DFT results

At the DFT-r2SCAN level, tetragonal YMg4Pt5 (space group P4/mmm) shows a ρ × λ (worst axis) of 15.6 ×10⁻¹⁶ Ω m².

At the DFT-r2SCAN level, tetragonal LaAu2GeSi (space group I4mm) shows a ρ × λ (worst axis) of 18.2 ×10⁻¹⁶ Ω m².

At the DFT-r2SCAN level, Ni2Pd3Cu (space group P4/mmm) shows a ρ × λ (worst axis) of 10.1 ×10⁻¹⁶ Ω m² and a transport spin polarization of 44 %.

At the DFT-r2SCAN level, hexagonal Sc2Ni3Cu (space group P63/mmc) shows a ρ × λ (worst axis) of 23.7 ×10⁻¹⁶ Ω m².

At the r2SCAN+rVV10 level, monoclinic Ba2Pd2Sb (space group C2/c) shows a ρ × λ (worst axis) of 80.4 ×10⁻¹⁶ Ω m².

At the DFT-r2SCAN level, orthorhombic HoRuSi (space group Pnma) shows a ρ × λ (worst axis) of 29.3 ×10⁻¹⁶ Ω m².

According to DFT-r2SCAN, monoclinic Y2Rh2In3 (space group C2/m) has a ρ × λ (worst axis) of 22.9 ×10⁻¹⁶ Ω m².

At the DFT-r2SCAN level, tetragonal CaNb2Ru3 (space group P4/mmm) shows a ρ × λ (worst axis) of 34.3 ×10⁻¹⁶ Ω m².